First-principles data

crystal  space group  functional  cell volume per atom [Å³/atom]
YIrAgAl5  C2/m, no. 12  DFT-HSE06  18.2
ScInO3  P2/m, no. 10  DFT-PBEsol  19.8
Nb3Co3Cu4  P3m1, no. 156  DFT-PBEsol  13.2
MoRu4Al3  P4/mmm  OFR2  13.5
LuAlB2O6  R-3, no. 148  DFT-PBEsol  9.5
AgIn4AlSe8  P-42m, no. 111  MS2  28.2
WTi2S2Te4  P3m1, no. 156  rev-vdW-DF2  23.9
VAu3  Pm-3m, no. 221  DFT (LDA)  16.4